First-principles data

Crystal  Symmetry  Case  Functional  Remark  Result  experimental value
3C-SiC  F-43m  F on C's site, charge +3, no free-carrier scattering, 1e20 defects/cm³  HSE06 (partly with r2SCAN force constants) + T-matrix and Boltzmann transport  the same calculation in r2SCAN missed its lab check on dopants that give free carriers; the defect's scattering is probably a little low; rough, as a distortion around the defect is nearly unstable  lattice thermal conductivity at 200 K 294 W/(m K); lattice thermal conductivity at 400 K 184 W/(m K); lattice thermal conductivity at 600 K 134 W/(m K)  -
alpha-Al2O3  R-3c, No. 167  F-on-O substitution (F_O), charge +1, no free-carrier scattering, 1e20 defects/cm³, averaged over directions  PBEsol (partly with r2SCAN force constants) + T-matrix and Boltzmann transport  the same calculation in r2SCAN missed its lab check on dopants that give free carriers; the defect's scattering is probably a little low  lattice thermal conductivity at 200 K 63.4 W/(m K); lattice thermal conductivity at 400 K 23.9 W/(m K); lattice thermal conductivity at 600 K 15.4 W/(m K)  -
zincite (ZnO)  -  As-on-O substitution (As_O), neutral, 1 unpaired electron, 1e20 defects/cm³, averaged over directions  r2SCAN + T-matrix and Boltzmann transport  this method missed its lab check; leaves out scattering by the defect's spin or reorientation  lattice thermal conductivity at 200 K 33.7 W/(m K); lattice thermal conductivity at 400 K 19.2 W/(m K); lattice thermal conductivity at 600 K 13.3 W/(m K)  -
zinc-blende AlAs  -  Cu-on-Al substitution (Cu_Al), charge -2, no free-carrier scattering, 1e20 defects/cm³  r2SCAN + T-matrix and Boltzmann transport  this method missed its lab check on dopants that give free carriers; the defect's scattering is probably a little low  lattice thermal conductivity at 200 K 59.0 W/(m K); lattice thermal conductivity at 400 K 33.1 W/(m K); lattice thermal conductivity at 600 K 23.6 W/(m K)  -
alpha-Ga2O3  -  vacancy on the Ga sublattice, charge -3, no free-carrier scattering, 1e20 defects/cm³, averaged over directions  HSE06 (partly with r2SCAN force constants) + T-matrix and Boltzmann transport  the same calculation in r2SCAN missed its lab check on dopants that give free carriers; the defect's scattering is probably a little low; the change in the bonds probably reaches beyond the atoms calculated; a lower structure may have been missed; this charge state may not be the stable one  lattice thermal conductivity at 200 K 17.6 W/(m K); lattice thermal conductivity at 400 K 9.00 W/(m K); lattice thermal conductivity at 600 K 6.24 W/(m K)  -
β-Si3N4  -  Sb-on-Si substitution (Sb_Si), charge +1, no free-carrier scattering, 1e20 defects/cm³, averaged over directions  r2SCAN + T-matrix and Boltzmann transport  this method missed its lab check on dopants that give free carriers; the defect's scattering is probably a little low; may not be converged in the phonon mesh; this method makes the pure crystal's conductivity far too high  lattice thermal conductivity at 200 K 95.7 W/(m K); lattice thermal conductivity at 400 K 58.0 W/(m K); lattice thermal conductivity at 600 K 42.8 W/(m K)  -
diamond-cubic Ge  -  substitutional Cd dopant (Cd_Ge), charge -2, no free-carrier scattering, 1e20 defects/cm³  HSE06 (partly with r2SCAN force constants) + T-matrix and Boltzmann transport  the same calculation in r2SCAN missed its lab check on dopants that give free carriers  lattice thermal conductivity at 200 K 55.8 W/(m K); lattice thermal conductivity at 400 K 31.0 W/(m K); lattice thermal conductivity at 600 K 21.8 W/(m K)  -
wurtzite AlN  P63mc  Hf on Al's site, charge +1, no free-carrier scattering, 1e20 defects/cm³, averaged over directions  HSE06 (partly with r2SCAN force constants) + T-matrix and Boltzmann transport  the same calculation in r2SCAN missed its lab check on dopants that give free carriers; the defect's scattering is probably a little low  lattice thermal conductivity at 200 K 142 W/(m K); lattice thermal conductivity at 400 K 93.1 W/(m K); lattice thermal conductivity at 600 K 69.0 W/(m K)  -
zinc-blende InP  F-43m, No. 216  Ge-on-In substitution (Ge_In), charge +1, no free-carrier scattering, 1e20 defects/cm³  r2SCAN + T-matrix and Boltzmann transport  this method missed its lab check on dopants that give free carriers; the defect's scattering is probably a little low  lattice thermal conductivity at 200 K 52.6 W/(m K); lattice thermal conductivity at 400 K 27.7 W/(m K); lattice thermal conductivity at 600 K 17.9 W/(m K)  -
wurtzite InN  -  F-on-N substitution (F_N), charge +2, no free-carrier scattering, 1e20 defects/cm³, averaged over directions  PBEsol (partly with r2SCAN force constants) + T-matrix and Boltzmann transport  the same calculation in r2SCAN missed its lab check on dopants that give free carriers; the defect's scattering is probably a little low; the host's gap nearly or wholly closes in this functional  lattice thermal conductivity at 200 K 75.1 W/(m K); lattice thermal conductivity at 400 K 40.9 W/(m K); lattice thermal conductivity at 600 K 28.8 W/(m K)  -
B1 MgO  -  Fe in an interstitial position (Fe_i), charge +1, 3 unpaired electrons, no free-carrier scattering, 1e20 defects/cm³  HSE06 (partly with r2SCAN force constants) + T-matrix and Boltzmann transport  the same calculation in r2SCAN missed its lab check on dopants that give free carriers; the defect's scattering is probably a little low; leaves out scattering by the defect's spin or reorientation; rough, as an atom is too loosely held to be harmonic  lattice thermal conductivity at 200 K 40.3 W/(m K); lattice thermal conductivity at 400 K 25.9 W/(m K); lattice thermal conductivity at 600 K 18.4 W/(m K)  -
zinc-blende Ge0.5Si0.5  F-43m, No. 216  Se-on-Ge substitution (Se_Ge), ordered model, charge +2, no free-carrier scattering, 1e20 defects/cm³  r2SCAN + T-matrix and Boltzmann transport  this method missed its lab check on dopants that give free carriers; the real, disordered material conducts heat much less well  lattice thermal conductivity at 200 K 136 W/(m K); lattice thermal conductivity at 400 K 74.2 W/(m K); lattice thermal conductivity at 600 K 51.0 W/(m K)  -
zinc-blende BAs  -  -  HSE06 (partly with r2SCAN force constants) + Boltzmann transport (3- and 4-phonon and isotope scattering)  only informally compared with measurements  lattice thermal conductivity at 200 K 2820 W/(m K); lattice thermal conductivity at 300 K 1630 W/(m K); lattice thermal conductivity at 400 K 1020 W/(m K); lattice thermal conductivity at 600 K 510 W/(m K)  thermal conductivity = 1300 W/(m K) (cubic)
zinc-blende BP  F-43m  Sb on B's site, charge +2, no free-carrier scattering, 1e20 defects/cm³  HSE06 (partly with r2SCAN force constants) + T-matrix and Boltzmann transport  the same calculation in r2SCAN missed its lab check on dopants that give free carriers; from a small supercell, whose images affect the defect strongly  lattice thermal conductivity at 200 K 211 W/(m K); lattice thermal conductivity at 400 K 119 W/(m K); lattice thermal conductivity at 600 K 89.0 W/(m K)  -
monoclinic HfO2  P21/c  Na on Hf's site, charge -3, no free-carrier scattering, 1e20 defects/cm³, averaged over directions  r2SCAN + T-matrix and Boltzmann transport  this method missed its lab check on dopants that give free carriers; the defect's scattering is probably a little low; the host's anharmonic force constants fit less well than usual  lattice thermal conductivity at 200 K 14.9 W/(m K); lattice thermal conductivity at 400 K 8.05 W/(m K); lattice thermal conductivity at 600 K 5.70 W/(m K)  -
zinc-blende AlP  -  As-on-Al substitution (As_Al), charge +2, no free-carrier scattering, 1e20 defects/cm³  PBEsol (partly with r2SCAN force constants) + T-matrix and Boltzmann transport  the same calculation in r2SCAN missed its lab check on dopants that give free carriers; the defect's scattering is probably a little low  lattice thermal conductivity at 200 K 73.8 W/(m K); lattice thermal conductivity at 400 K 38.5 W/(m K); lattice thermal conductivity at 600 K 26.2 W/(m K)  -
cubic diamond (C)  -  O in an interstitial position (O_i), neutral, 1e20 defects/cm³  HSE06 (partly with r2SCAN force constants) + T-matrix and Boltzmann transport  the same calculation in r2SCAN missed its lab check; from a small supercell, whose images affect the defect strongly  lattice thermal conductivity at 200 K 2100 W/(m K); lattice thermal conductivity at 400 K 820 W/(m K); lattice thermal conductivity at 600 K 614 W/(m K)  -
ZB GaAs  -  Fe in an interstitial position (Fe_i), charge +1, 3 unpaired electrons, no free-carrier scattering, 1e20 defects/cm³  PBEsol (partly with r2SCAN force constants) + T-matrix and Boltzmann transport  the same calculation in r2SCAN missed its lab check on dopants that give free carriers; the defect's scattering is probably a little low; leaves out scattering by the defect's spin or reorientation; rough, as an atom is too loosely held to be harmonic; sensitive to a small gap between the defect's levels  lattice thermal conductivity at 200 K 23.3 W/(m K); lattice thermal conductivity at 400 K 14.1 W/(m K); lattice thermal conductivity at 600 K 10.1 W/(m K)  -
cubic BN  -  H-on-N substitution (H_N), charge -2, H relaxed off the site, like an interstitial beside a vacancy, no free-carrier scattering, 1e20 defects/cm³  r2SCAN + T-matrix and Boltzmann transport  this method missed its lab check on dopants that give free carriers; the defect's scattering is probably a little low  lattice thermal conductivity at 200 K 633 W/(m K); lattice thermal conductivity at 400 K 289 W/(m K); lattice thermal conductivity at 600 K 235 W/(m K)  -
diamond cubic Si  -  substitutional Ir dopant (Ir_Si), neutral, 1 unpaired electron, 1e20 defects/cm³  r2SCAN + T-matrix and Boltzmann transport  this method missed its lab check; leaves out scattering by the defect's spin or reorientation; rough, as its electronic state depends on the k-points  lattice thermal conductivity at 200 K 59.7 W/(m K); lattice thermal conductivity at 400 K 39.2 W/(m K); lattice thermal conductivity at 600 K 29.9 W/(m K)  -
bixbyite In2O3  Ia-3, No. 206  C-on-In substitution (C_In), C2-symmetric In site, charge +1, C relaxed off the site, like an interstitial beside a vacancy, no free-carrier scattering, 1e20 defects/cm³  PBEsol (partly with r2SCAN force constants) + T-matrix and Boltzmann transport  the same calculation in r2SCAN missed its lab check on dopants that give free carriers; the defect's scattering is probably a little low; rough, as an atom is too loosely held to be harmonic  lattice thermal conductivity at 200 K 12.1 W/(m K); lattice thermal conductivity at 400 K 6.74 W/(m K); lattice thermal conductivity at 600 K 4.92 W/(m K)  -
monoclinic ZrO2  P21/c, No. 14  C-on-Zr substitution (C_Zr), neutral, C relaxed off the site, like an interstitial beside a vacancy, 1e20 defects/cm³, averaged over directions  r2SCAN + T-matrix and Boltzmann transport  this method missed its lab check; the host's anharmonic force constants fit less well than usual  lattice thermal conductivity at 200 K 11.1 W/(m K); lattice thermal conductivity at 400 K 6.50 W/(m K); lattice thermal conductivity at 600 K 4.80 W/(m K)  -
ZnInGaO4  R3m, No. 160  S-on-O substitution (S_O), ordered model, (1 Ga + 3 Zn)-coordinated O site, neutral, 1e20 defects/cm³, averaged over directions  HSE06 (partly with r2SCAN force constants) + T-matrix and Boltzmann transport  the same calculation in r2SCAN missed its lab check; the real, disordered material conducts heat much less well  lattice thermal conductivity at 200 K 36.6 W/(m K); lattice thermal conductivity at 400 K 15.9 W/(m K); lattice thermal conductivity at 600 K 10.2 W/(m K)  -
zinc-blende GaP  F-43m  As on Ga's site, neutral, 1e20 defects/cm³  HSE06 (partly with r2SCAN force constants) + T-matrix and Boltzmann transport  the same calculation in r2SCAN missed its lab check; from a small supercell, whose images affect the defect strongly; the force constants are rough  lattice thermal conductivity at 200 K 37.9 W/(m K); lattice thermal conductivity at 400 K 22.3 W/(m K); lattice thermal conductivity at 600 K 16.2 W/(m K)  -